Simulation summary

Calculations on PdPt9Sb2 (palladium platinum antimonide) (P4/mmm) with DFT-r2SCAN yield a width of hyperbolic range of 0.00 eV and a mean interband ε2 from 800 to 2500 nm of 55.
With DFT-r2SCAN, we obtain for the Ca-Cu-Al compound CaCu3Al5 (Cmcm) a width of hyperbolic range of 0.00 eV and a mean interband ε2 from 800 to 2500 nm of 41.
With DFT-r2SCAN, we obtain for the Co-Zn compound Co4Zn3 (I4/mmm) a width of hyperbolic range of 0.00 eV and a mean interband ε2 from 800 to 2500 nm of 31.
Calculations on VNi8B2 (C2/m) with DFT-r2SCAN yield a width of hyperbolic range of 0.00 eV and a mean interband ε2 from 800 to 2500 nm of 51.
Calculations on ordered NiSb0.75As0.25 (P-6m2) with DFT-r2SCAN yield a width of hyperbolic range of 0.00 eV and a mean interband ε2 from 800 to 2500 nm of 35.
With DFT-r2SCAN, we obtain for the Ni-Au-Zn compound Ni3AuZn2 (P4/mmm) a width of hyperbolic range of 0.00 eV and a mean interband ε2 from 800 to 2500 nm of 40.
Calculations on Ni2RhTe4 (nickel rhodium telluride) (P-1) with DFT-r2SCAN yield a width of hyperbolic range of 0.00 eV and a mean interband ε2 from 800 to 2500 nm of 31.
With DFT-r2SCAN, we obtain for YRhAu2 (P4/mmm) a width of hyperbolic range of 0.00 eV and a mean interband ε2 from 800 to 2500 nm of 25.